Compound, Symmetry, Functional, Result
monoclinic TlTiSnCl6, C2/c, HSE06, theoretical band gap 2.52 eV
Y8Mg, Fmmm, r²SCAN, Y 4d partial density of states at the Fermi level per eV per Y atom 0.83
monoclinic Rb3AgCu2Cl8, C2/m, r²SCAN+U+rVV10, total magnetic moment per atom 0.00 Bohr magnetons per atom
triclinic In2SiSeS2, P-1, r²SCAN+rVV10, electron effective mass m* (in-plane) 0.41 mₑ; conduction-band density-of-states effective mass 1.2 mₑ; effective conduction band density of states (300 K) 3.2e+19 cm^-3; energy separation to the next conduction band 0.52 eV; hole mass 0.86 mₑ; in-plane hole mass 0.88 mₑ